Sr(C5Me5)2 adsorbed on α-cristobalite SiO2(101) with 4.9 single silanols per nm², coverage 0.61 per nm², intact; r2SCAN+rVV10 (remark: at best metastable, as a reacted form is lower in r2SCAN+rVV10); adsorbate net charge from Bader analysis 0.13 e; E$_{vac}$(after adsorption) − E$_{vac}$(before adsorption) 0.25 eV
atomic Cl on Zn-precovered Rh(111) (11.9 Zn/nm²), 1.01 nm² cell; rev-vdW-DF2 (remark: the surface itself rearranges; the layer rearranges into a higher form than its reference, and a lower one may exist); q$_{ads}$ (Bader) -0.57 e; ΔΦ$_{ads}$ 0.16 eV; highest unscaled harmonic adsorbate frequency ω$_{max}$ 228 1/cm
CoCp(CO)2 adsorbed on Si0.5Ge0.5(100)-(2×1), with one Cl on each dimer atom, coverage 0.82 per nm², intact; r2SCAN+rVV10 (remark: one random arrangement of the alloy); adsorbate net charge from Bader analysis 0.04 e; E$_{vac}$(after adsorption) − E$_{vac}$(before adsorption) -0.31 eV
Co(CO)$_{3}$(NO) adsorbed on clean Si(100)-(2×2), primitive cell, buckled dimers, coverage 0.85 per nm², intact; r2SCAN+rVV10 (remark: some Bader basins are ill defined); adsorbate net charge from Bader analysis -2.26 e